Formula	Theory	Remark	Result
4H-SiC, doped with 10^17.8 cm⁻³ Al, grown at 1500 °C with anion share 0.1 and 10^−1 bar of hydrogen, annealed at 1200 °C	our DFT code (r²SCAN)	hydrogen from H2 or its compound with the anion, whichever gives it the lower chemical potential	decimal logarithm of the hole number density per cubic centimetre 17.31; acceptor level E_A 0.160 eV; μ − μ_sat -1.21 eV
900 °C-grown Ge with 10^18/cm³ Cd doping	VASP (PBEsol)	-	decimal logarithm of the hole number density per cubic centimetre 18.82; log₁₀ of the solubility C_sol in cm⁻³ 18.97; μ − μ_sat -0.254 eV